Task: estimate the WC result for an InP(110) slab (10.5-Å-thick slab).
Answer: calculated energy gap 1.0 eV
When bulk InP (zincblende, F-43m) is measured, the band gap is 1.34 eV (298 K, direct).

Task: estimate the r2SCAN+rVV10 result for V2NbTe6 in C2/m, no. 12 (remark: doubtful: it includes the strain energy of another functional's geometry).
Answer: heat of formation -0.4 eV atom⁻¹

Q: What does DFT (LDA) give for an ultrathin sheet of SnSSe (remark: doubtful)?
A: The ionization energy is 6.0 eV.

Task: estimate the DFT-PBEsol result for ordered PdSi0.5Ge0.5 in Pmc21, no. 26.
Answer: heat of formation -0.6 eV atom⁻¹

Task: estimate the HSE06@PBE result for an Au substitutional on Ca (Au_Ca) in CaMgF4 in I41md, no. 109 (1/4 substitution) (remark: doubtful).
Answer: calculated widest DOS gap near the Fermi level E_F 2.608 eV

Task: estimate the BLYP result for NiAs-type CrSe in P63/mmc (remark: not the ground state).
Answer: net magnetic moment μ 1.9 μB per atom

Q: What does DFT-r2SCAN give for Nb2TiMoS8 in Pm, no. 6?
A: The mean atomic volume is 19 Å3/atom.

Task: estimate the vdW-DF-cx result for the (100) facet of VO2(R) (6.9-Å-thick slab).
Answer: net magnetic moment μ 0.3 μB per atom

Q: What does MEAM (force field) give for the (100) surface of NiCu2 in Immm (6.2 Å film)?
A: The surface energy γ is 1.6 J m⁻².

Task: estimate the PBE0 result for the (11-20) surface of In2CS in R3m (7.7 Å film).
Answer: calculated minimum direct band gap 1.881 eV

Q: What does DFT-PBE give for GaAlAsSb in P3m1, no. 156?
A: The a is 4.211 Å and the c-axis lattice parameter is 6.951 Å.

Q: What does DFT-r2SCAN give for a neutral Y-on-Tb antisite in TbYGa4 in P6/mmm (24-atom cell) (remark: doubtful)?
A: The average DOS within approximately ±0.4 eV of the Fermi level is 0.650 states/eV per atom and the DOS spin polarization near E_F is -42.36 %.

Q: What does DFT-HSE06 give for an As substitutional on Se (As_Se) (site 1 of 4) in a sheet of Sn2GeS2Se4 (12.5% As doping)?
A: The calculated electronic gap between occupied and empty levels is 0.000 eV.

Task: estimate the DFT-PBE result for RuCo3Si4 in R3, no. 146.
Answer: average DOS within approximately ±0.4 eV of the Fermi level 0.515 states/eV per atom, DOS spin polarization near E_F -27.33 % and largest local magnetic moment (spin contribution) 0.298 μB

Task: estimate the PET-OMAD-S (machine-learned potential) result for Ru3Al2Si in P-3m1, no. 164.
Answer: shear sound speed (polycrystalline) 3.639 km/s and elastic Debye temperature θ_D 517.1 K

Task: estimate the DFT-PBEsol result for an As substitutional on Se (As_Se) in a sheet of SnSeTe (8.33% As doping) (remark: doubtful).
Answer: work function Φ 4.9 eV